Computed values

compound; symmetry; functional; average electron effective mass me* from G0W0 [m_0]
KAg2AsO4; I-42m, No. 121; G₀W₀@r2SCAN, with spin-orbit coupling where it matters, averaged at 300 K, over all directions; 0.311